{"compound": "Cd5MgS6", "space_group": "R3, No. 146", "system": "on the lattice of MgCd5Se6", "method": "PBEsol", "lowest optical phonon at the zone centre (negative if imaginary) [cm⁻¹]": 52.37}
{"compound": "TaMo4", "space_group": "I4/m", "system": "+1.2% biaxial strain in the (001) plane", "method": "PBEsol", "lowest optical phonon at the zone centre (negative if imaginary) [cm⁻¹]": 150.9}
{"compound": "AuGaTe2", "space_group": "P1, No. 1", "system": "+1% biaxial strain in the (001) plane", "method": "r2SCAN+D3(BJ)", "lowest optical phonon at the zone centre (negative if imaginary) [cm⁻¹]": 27.63}
{"compound": "CaHgZnS3", "space_group": "P3m1", "method": "PBEsol", "lowest optical phonon at the zone centre (negative if imaginary) [cm⁻¹]": 18.66}
{"compound": "AlBaCuSi2", "space_group": "I-4m2, No. 119", "method": "MACE-MPA-0 (machine-learned potential)", "lowest optical phonon at the zone centre (negative if imaginary) [cm⁻¹]": 46.36}
{"compound": "Ca2O10SiSnTi2", "space_group": "C2, No. 5", "system": "+0.75% biaxial strain in the (010) plane", "method": "PBEsol", "lowest optical phonon at the zone centre (negative if imaginary) [cm⁻¹]": -145.6}
{"compound": "S2Se5TeTi4", "space_group": "P3m1, No. 156", "method": "r2SCAN+D3(BJ)", "lowest optical phonon at the zone centre (negative if imaginary) [cm⁻¹]": 20.41}
{"compound": "BCu2Se4Tl", "space_group": "I-4, No. 82", "method": "SG4", "lowest optical phonon at the zone centre (negative if imaginary) [cm⁻¹]": 47.27}
{"compound": "CuIn3Ni2", "space_group": "P-3m1, No. 164", "method": "r2SCAN", "lowest optical phonon at the zone centre (negative if imaginary) [cm⁻¹]": 73.51}
{"compound": "antiperovskite Ca3OSn", "space_group": "Pm-3m, No. 221", "system": "-1.5% uniaxial strain along [111]", "method": "PBEsol", "remark": "doubtful", "lowest optical phonon at the zone centre (negative if imaginary) [cm⁻¹]": 114.5}
{"compound": "rhombohedral BiFeO3", "space_group": "R3c, No. 161", "system": "-0.5% uniaxial strain along [0001]", "method": "HSE06", "lowest optical phonon at the zone centre (negative if imaginary) [cm⁻¹]": 77.11}
{"compound": "perovskite GdO3Sc", "system": "+3% uniaxial strain along [100], other dimensions held", "method": "rigid-ion Morse (force field)", "lowest optical phonon at the zone centre (negative if imaginary) [cm⁻¹]": 62.34}